Simulation summary

[PBEsol] La3NbO7 in Cmcm, orthorhombic, neutral niobium monovacancy, 44 atoms per supercell (remark: doubtful: the moment doesn't fit the electron count, so bands are partly filled on this k-mesh): total spin moment ms of the cell = 4.819 μ_B, highest spin moment of any atom = 0.604 μ_B
[TASK] AgCrP2S6 in P2/c, monoclinic, cadmium at the silver position, 1-in-4 replacement (remark: not the ground state): total spin moment ms of the cell = 13 μ_B, highest spin moment of any atom = 3.452 μ_B
[LDA] SrBi2Al2O7 in R32, Pb substituting for Bi, 1 in 8: total spin moment ms of the cell = 1 μ_B, highest spin moment of any atom = 0.252 μ_B
[LDA] KIO2F2 in Pca21, orthorhombic, germanium at the iodine position, 1-in-4 replacement: total spin moment ms of the cell = 1 μ_B, highest spin moment of any atom = 0.324 μ_B
[r²SCAN+D3(BJ)-ATM] BaAlBO3F2 in P-62c, hexagonal, cadmium at the aluminum position, 1-in-6 replacement: total spin moment ms of the cell = 1 μ_B, highest spin moment of any atom = 0.155 μ_B
[rVV10] MoBr4 in C2/m, monoclinic, neutral molybdenum monovacancy, 30 atoms per supercell (remark: doubtful: the cell, or its vacuum, may be too small for this result): total spin moment ms of the cell = 4 μ_B, highest spin moment of any atom = 0.844 μ_B
[HSE06] Mn2Pd3 in I4/mmm, tetragonal, platinum at the palladium position (next to 5 Mn and 9 Pd), 16.7% Pt doping (remark: not the ground state): total spin moment ms of the cell = 19.07 μ_B, highest spin moment of any atom = 4.403 μ_B
[PBEsol] Hg2Mo2O7 in P-1, triclinic, silver at the mercury position (site 2 of 2), 1-in-8 replacement: total spin moment ms of the cell = 1 μ_B, highest spin moment of any atom = 0.178 μ_B
[r2SCAN] PbBi3Fe3TiO12 in P1, triclinic, neutral oxygen monovacancy (site 12 of 12), 40 atoms per supercell (remark: not the ground state): total spin moment ms of the cell = 28 μ_B, highest spin moment of any atom = 3.794 μ_B
[PBEsol] thortveitite-type Y2Si2O7, calcium at the yttrium position, 1-in-6 replacement: total spin moment ms of the cell = 0.957 μ_B, highest spin moment of any atom = 0.162 μ_B
[mBJ] chalcopyrite ZnSiP2 in I-42d, tetragonal, bismuth at the silicon position, 1-in-8 replacement (remark: doubtful): total spin moment ms of the cell = 0.110 μ_B, highest spin moment of any atom = 0.012 μ_B
[PBEsol] SrWO4 in C2/c, Ga substituting for W, 1 in 4 (remark: doubtful: it relaxed to a cell whose proportions differ from the given one's by over 8%): total spin moment ms of the cell = 3 μ_B, highest spin moment of any atom = 0.563 μ_B